Simulation summary

Q: What does transition-state theory on HSE06-D3(BJ)//r²SCAN+rVV10 (no better than guessing on published processes) give for the initial uptake of bis(ethylcyclopentadienyl)ruthenium after the inhibitor (dimethylamino)trimethylsilane (100 Pa; a layer with a one-molecule gap in each cell wherever it stays, which leaves SiOCH with none) on Si(100)-(2×1), with one OH and one H on each dimer, and every OH on the same side of the row versus methylated amorphous SiO2 (a model of SiOCH), with 2.8 Si-CH3 and 1.4 OH per nm² (precursor at 10 Pa) (remark: r2SCAN+rVV10 missed its lab check on sticking probabilities; first steps on ideal surfaces, not a film's selectivity; one patch of a glass that a learned potential made; the slab may have a lower form; this approach missed its lab check on selectivity; uptake on SiOCH may be too high)?
A: The log10 of the uptake rate on hydroxylated Si over that on SiOCH (250 °C) is -15.0 and the log10 of the uptake rate on hydroxylated Si over that on SiOCH (350 °C) is -13.7.